DFT results

## Pd5CdP [P4/mmm], (112) surface
DFT-r2SCAN results
vacuum work function: 4.8 eV

## tetragonal Al16Pt3Sc4(110) surface [P4/mmm]
DFT-r2SCAN results
surface energy per unit area: 1.4 J/m²